Computed values

## a-Ta2O5 with OH coverage of 4.7 nm⁻², surface O atom (bonded to 2 Ta, and to Al of the adsorbate; 1.7 Å below the adsorbate-free surface's top heavy atom) beside the adsorbed product of the step O-H* + AlMe2(OiPr) → O-AlMe(OiPr)* + CH4, adsorbate coverage of 0.79 per nm²
r²SCAN+rVV10 results
remark: one small patch, and a learned potential made the glass; the surface is metastable, as it has a lower form; the product may have lower forms
minimum bond distance r_min(O–Ta): 2.03 angstrom
d_max(O–Ta): 2.08 angstrom
length of the O-Al bond to the adsorbed species: 1.84 angstrom